First-principles data

| Crystal | Symmetry | System | Functional | Remark | Result |
|---|---|---|---|---|---|
| amorphous ternary oxide containing gallium and zinc in a mole ratio of 1 to 1 | - | Zn atom (bonded to 4 O; 2.80 Å from the defect) at interstitial H (charge +1; as a hydroxyl; nearest metals Zn at 2.5 Å, Ga at 2.5 Å, Ga at 2.5 Å, Ga at 2.6 Å and Zn at 2.8 Å) | r2SCAN | not checked against measurements; a learned potential made the glass; includes a lasting rearrangement of the glass; without the cell's charged background, about 0.2 eV higher per unit of positive charge; with the core hole its sign may differ | initial-state ΔBE(Zn 1s) vs. the Zn mean in the defect-free film -0.04 eV; Zn 1s binding energy shift in the initial-state approximation, relative to the same atom without the defect 0.04 eV |
| formation of C* and O* from surface-bound CO on the (211) facet of Rh with preadsorbed C at an areal density of 5.6 nm⁻² | - | slab area 1.07 × 10⁻¹⁴ cm² per cell | rev-vdW-DF2 | this method missed its lab check on clean surfaces' barriers; the surface itself rearranges; the layer has a lower arrangement that the search missed; the layer rearranges into a lower form than its reference | forward barrier Ea,fwd, referenced to the adsorbed reactant 2.68 eV; ETS − E(separately adsorbed products) 1.46 eV |
| amorphous In-Ga-Zn oxide (In:Ga:Zn = 1:3:2) | - | O atom (bonded to 1 In and 2 Ga; 3.05 Å from the defect) at interstitial H (charge -1; as a hydroxyl; nearest metals Zn at 2.4 Å, Ga at 2.4 Å, In at 2.7 Å, Zn at 2.8 Å and Zn at 2.8 Å) | LAK on r2SCAN geometries | such values missed their lab check; a learned potential made the glass; metals trap two of the electrons, and in HSE06 such forms are almost never as stable as charge +1 | oxygen-17 quadrupolar coupling C_Q 4.21 MHz |
| amorphous Zr2Al2O7 | - | reaction Zr-O + H2 → Zr-H + H-O of one molecule with one Zr-O bond, at one 2 Å bond picked for a low product, with the attacked Zr bonded to 6 O, and the leaving O to 3 Zr at angles of 103° and 126° to the bond, in the product | r2SCAN+rVV10 | a learned potential made the glass; other bonds change too; the attacked bond doesn't fully break | distance of the departing oxygen atom from the attacked zirconium atom 2.14 Å; Zr(attacked)–H(attacking, from the molecule) distance 2.01 Å; H···H distance (attacking atom of the molecule to transferred atom) 2.07 Å; distance of the transferred hydrogen atom from the leaving oxygen atom 1.01 Å |
| C2H5 overlayer on the Al/Cu-terminated η2-CuAl(001) surface, indexed with b < c < a | - | slab area 1.23 × 10⁻¹⁴ cm² per cell | r2SCAN+rVV10//rev-vdW-DF2 | not checked against measurements | E_form per adsorbate (mean, 6.5 nm⁻², reference states CH4(g), H2(g)) 1.17 eV; E_form per adsorbate (mean, 8.1 nm⁻², reference states CH4(g), H2(g)) 1.38 eV |
| an extra Br atom in amorphous Ru50Ta50 | - | mean over cells, no tunneling | RPBE + harmonic transition-state theory on rescaled r2SCAN geometries and vibrations | not checked against measurements; a site's energy may be too low, if the glass itself settled; a most stable site has a host atom moved to another place, and a lower one may have been missed; the chain of hops may not join up in DFT; for H in metallic glasses such barriers are mostly above the measured ones; a learned potential made the glass; may be off by several orders of magnitude | log10 of the diffusion coefficient in m²/s at 25 °C -48.9; log10 of the diffusion coefficient in m²/s at 100 °C -40.5; log10 of the diffusion coefficient in m²/s at 400 °C -25.6 |
| β-Si3N4 | - | Pd(Si) center, charge -2, spin 1, about Cs symmetry, nucleus: Pd with 4 N at 2.03 to 2.06 Å, part of the defect and with the most spin | DD-PBE0 on HSE06 geometries | transition-metal guests' couplings missed their lab check; the orbital term is left out, and may be large | Fermi contact hyperfine coupling of ¹⁰⁵Pd 54.0 MHz; ¹⁰⁵Pd axial hyperfine constant b (with A∥ = a + 2b) -11.0 MHz |
| non-crystalline In–Ga–Zn oxide with [In]:[Ga]:[Zn] = 1:4:1 | - | O atom (bonded to 1 In, 1 Ga and 1 Zn; 2.52 Å from the defect) at an O vacancy (charge +2; the missing O was bonded to 2 In and 1 Ga; nearest metals In at 2.3 Å, Ga at 2.7 Å, In at 2.8 Å, Ga at 3.1 Å and Ga at 3.3 Å) | LAK on r2SCAN geometries | such values missed their lab check; a learned potential made the glass; the sign means little, as η is near 1 | oxygen-17 quadrupolar coupling C_Q 4.01 MHz |
| gas-phase dissociative ionization e⁻ + Ru(vtms)(CO)4 → Ru(CO)4 + SiMe3(vinyl)⁺ + 2 e⁻ | - | vtms: vinyltrimethylsilane | r2SCAN-D4//ωB97X-D3(BJ) | not checked against measurements | reaction threshold energy from thermochemistry at 0 K 10.06 eV |
| wurtzite AlN | P63mc, No. 186 | (S(N)–V(N)) defect complex, charge -1, spin 1/2, about C1 symmetry, nucleus: N with 4 Al at 1.84 to 1.93 Å, 4.37 Å from the atom with the most spin | PBEsol on HSE06 geometries | - | a_iso(¹⁴N) 16.2 MHz; ¹⁴N dipolar HFCC A_dip (A∥ = A_iso + 2A_dip) 1.44 MHz; ¹⁴N nuclear quadrupole coupling constant -0.41 MHz; net spin within the atom's Voronoi cell 0.036 electrons |
| gaseous GeF2Cl2 | - | name: dichlorodifluorogermane | G0W0@ωB97X-D3(BJ)//ωB97X-D3(BJ) | not checked against measurements | binding energy of the occupied level numbered 10 from the HOMO, degenerate sets counted once 26.1 eV; binding energy of the occupied level numbered 11 from the HOMO, degenerate sets counted once 27.0 eV; binding energy of the occupied level numbered 12 from the HOMO, degenerate sets counted once 37.3 eV |
| CuCl2(001) | - | reaction Cu(PF3)2* + 2 Cl* → Cu vacancy + CuCl2(PF3)2(g) at a top Cu atom (originally bonded to 4 Cl), periodic surface cell, 1.67 nm² in area | RPBE//r2SCAN+rVV10 | not checked against measurements; a lower magnetic state may exist; an electron also moves, which the equation doesn't show; another spin state is close in energy; its electronic state is in doubt | energy required for desorption of the etch product 0.02 eV |
| Al2Cu | I4/mcm, No. 140 | freestanding (101) thin film (t = 1.12 nm), 18-atomic-layer slab, Al-terminated on both sides, unrelaxed spacing of 0.34 Å to the subsurface Cu layer, ordered F adlayer of 4.3 atoms/nm² on the top surface | RPBE on rescaled r2SCAN geometries | this method missed its lab check on elements' work functions | (Φ_top + Φ_bottom)/2 4.87 eV |
| non-crystalline In–Ga–Zn oxide with [In]:[Ga]:[Zn] = 2:3:1 | - | Ga atom (bonded to 5 O at 1.84 to 2.29 Å) (the lower in coupling of 2 such), quenched sample no. 7, free of defects | r2SCAN | such values missed their lab check; a learned potential made the glass | ⁷¹Ga quadrupolar coupling constant C_Q -26.8 MHz; η (EFG) 0.71 |
| zinc blende BeO with Mg on 25% of the cation sites | - | stress-free, one quasi-random Be36Mg12O48 cell | PBEsol | the same calculation in HSE06 missed its lab check | computed band gap (counting any defect levels) 5.45 eV |
| wurtzite GaN | P63mc | In on Ga's site next to Mn on Ga's site, charge -1, spin 5/2, about Cs symmetry, nucleus: Ga with 4 N at 1.91 to 1.96 Å, 3.23 Å from the atom with the most spin, mean of 2 alike | HSE06 | the isotropic part lacks core polarization | gallium-69 hyperfine parameter along the principal axis of weakest coupling 7.91 MHz; intermediate-magnitude principal value of the ⁶⁹Ga hyperfine tensor 8.62 MHz; principal value of A(⁶⁹Ga) with the greatest magnitude 10.1 MHz |